First-principles data

formula & system & method & remark & vertical ionization energy [eV] \\
\hline
gaseous FeCp(OH) & name: (cyclopentadienyl)(hydroxo)iron & ωB97M-V//ωB97X-D3(BJ) & not checked against measurements; spin-contaminated & 8.15 \\